Within DFT (PBEsol), Mo self-diffusion along the Σ11 (332)[1-10] symmetric tilt grain boundary in bcc Mo (remark: the same calculation in r2SCAN missed its lab check) is found to have a migration barrier of the Mo vacancy (along [1-10]) of 1.30 eV, a migration barrier of the Mo vacancy (along [11-3]) of 0.83 eV, a migration barrier of the Mo self-interstitial (along [1-10]) of 0.71 eV and a migration barrier of the Mo self-interstitial (along [11-3]) of 0.50 eV.